Computed values

Cd2 Se1 Te1 (P3m1, no. 156) | r2SCAN+rVV10 | effective mass of electrons 0.11 mₑ
CmTaO4 (C2/c, no. 15) | r²SCAN | effective mass of electrons 2.30 mₑ
CsCeMnTe3 (Cmcm) | r2SCAN+rVV10 | effective mass of electrons 24.00 mₑ
V4O7F5 (P1) | r2SCAN+U | effective mass of electrons 3.60 mₑ
CaAl2Se4 (I422) | r2SCAN+rVV10 | effective mass of electrons 0.43 mₑ
C1 N2 Zn1 (R-3m, no. 166) | r²SCAN | effective mass of electrons 0.68 mₑ
anti-K2NiF4-type Ba4Sb2O | r2SCAN+rVV10 | effective mass of electrons 0.25 mₑ
C6H6CaCl2N2O (Pc) | r2SCAN+rVV10 | effective mass of electrons 3.00 mₑ